Simulation summary

[DFT (r2SCAN)] MgLaAg2 [P63/mmc], Au_Ag, site fraction 1/16: density of states within about 0.4 eV of the Fermi level = 0.691 states/eV per atom
[DFT (r2SCAN)] Ru2Co3NiAl6 [Pmmm], neutral Al_Co (site 1 of 2), 24-atom supercell: density of states within about 0.4 eV of the Fermi level = 0.291 states/eV per atom, spin polarisation near the Fermi level = 10.69 %, net spin moment of the cell = 2.799 μB, largest spin moment on one atom = 0.950 μB
[DFT (PBEsol)] Ni3In [P63/mmc], Ag substituting for In, 1 in 6: density of states within about 0.4 eV of the Fermi level = 1.228 states/eV per atom, spin polarisation near the Fermi level = -28.42 %, largest spin moment on one atom = 0.284 μB
[HSEsol] MgZrRhNi [F-43m], neutral Rh-on-Zr antisite, 32-atom cell: density of states within about 0.4 eV of the Fermi level = 0.488 states/eV per atom
[DFT (PBEsol)] HfZr3Sb2As2 [P3m1], neutral O_i, 32-atom supercell: density of states within about 0.4 eV of the Fermi level = 0.334 states/eV per atom
[mBEEF] B6C [R-3m]: density of states within about 0.4 eV of the Fermi level = 0.147 states/eV per atom
[DFT (PBEsol)] Y6Li2Cu10Sn3Ge9 [P1], near pair: density of states within about 0.4 eV of the Fermi level = 0.320 states/eV per atom, interaction energy of the pair (negative for attraction) = -0.063 eV
[r2SCAN+rVV10] Hf5Si3 [P63/mcm]: density of states within about 0.4 eV of the Fermi level = 0.444 states/eV per atom